P atom inserted into amorphous Ni₆₀Nb₄₀, optimized from starting points in the largest free-volume pockets, avg. over sites | RPBE on r2SCAN geometries (remark: not checked against measurements; a learned potential made the glass) | solution energy relative to bulk P -1.54 eV | solution energy at the transition state of the lowest-barrier hop (bulk P reference) -0.56 eV
molybdenum phosphide (MoP) (space group P6̄m2), lithium at an interstitial site | r²SCAN (remark: not checked against measurements) | solution energy of Li relative to bulk Li 1.82 eV
an extra K atom in amorphous MoN, relaxed from the largest voids, mean over sites | r²SCAN (remark: not checked against measurements; a learned potential made the glass; the glass settled further at some sites; an estimate, as the glass settled further at some sites) | solution energy relative to bulk K 2.10 eV
ScAl (space group Pm-3m), Fe on Sc's site, rich limits set by the pure elements or spontaneous vacancies, ignoring other compounds | r²SCAN (remark: not checked against measurements; may not be converged with the cell's size) | solution energy of Fe under Sc-rich conditions, relative to bulk Fe 1.45 eV | solution energy of Fe under Al-rich conditions, relative to bulk Fe 0.46 eV
Ti5Si3 (space group P63/mcm), Hf on Si's site | PBEsol on r2SCAN geometries (remark: not checked against measurements) | Hf impurity formation energy, referenced to bulk Hf and bulk Si 4.05 eV
zirconium diboride (ZrB₂) (space group P6/mmm), calcium replacing zirconium, Δμ_i ≤ 0 and vacancy E_f ≥ 0 as the only bounds on the rich limits, no limits from other compounds | optB86b-vdW on r2SCAN geometries (remark: not checked against measurements; may not be converged with the cell's size) | solution energy of Ca under Zr-rich conditions, relative to bulk Ca 2.44 eV | solution energy of Ca under B-rich conditions, relative to bulk Ca -0.72 eV
WSi2 (space group I4/mmm), Fe on Si's site, rich limits set by the pure elements or spontaneous vacancies, ignoring other compounds | optB86b-vdW on r2SCAN geometries (remark: not checked against measurements; may not be converged with the cell's size) | solution energy of Fe under W-rich conditions, relative to bulk Fe 1.24 eV | solution energy of Fe under Si-rich conditions, relative to bulk Fe 1.70 eV
vitreous WO₃, one H2 molecule, energetically preferred site in one glass model, centered 2.74 Å from the nearest atom of the unperturbed network, closest approach H–O at 2.68 Å | r2SCAN on r2SCAN+rVV10 geometries (remark: not checked against measurements; a learned potential made the glass; its cells are open ones, with large voids) | binding energy of the dissolved species in the host (free gas as zero, negative if bound) -0.08 eV